First-principles data

1. LiPt2CuO6 [R32, #155]: DFT (PBE) spin polarisation in the vicinity of the Fermi level -20.19 %
2. Zr2VWS8, 2D sheet: DFT (PBEsol) (remark: not the ground state; doubtful) spin polarisation in the vicinity of the Fermi level 29.72 %, largest on-site spin moment 0.948 μ_B